Q: What does HSE06, on r²SCAN's cells give for Li2CN2 (space group I4/mmm)?
A: The HSE06 band gap pressure coefficient is 29 meV per GPa and the derivative of the HSE06 energy gap with respect to ln V is -1.46 eV.